Computed values

Crystal  Space group  Case  Method  Remark  Surface energy [J/m2]
(10$\bar{1}$0) NbMo$_2$ surface  P$\bar{3}$m1  11.6 Å film  DFT-r2SCAN  -  3.06
(0 1 0) Ba$_2$Sn surface  Pnma  8.5 Å film  DFT-PBE  -  0.47
(0 0 1) PtCuAl$_2$ surface  P2$_1$  4.8 Å film  DFT-PBEsol  -  1.23
TiGeSb  P4/nmm  (100) surface, 3.7 Å film  SevenNet-0 (machine-learned potential)  -  0.84
wurtzite ZnS  P63mc  (11-20) surface, 7.6 Å film  PBE+D3  doubtful: it includes the strain energy of another functional's geometry  0.73
(1 1 0) zinc blende indium nitride surface  -  12.5 Å film  AM05  -  1.36
(1 0 0) WRuN surface  P4/nmm  5.6 Å film  PET-OMat-S (machine-learned potential)  -  2.37
(0 1 0) Be$_3$ZnSTeSe$_2$ surface  Cm  15.2 Å film  MACE-MPA-0 (machine-learned potential)  -  0.52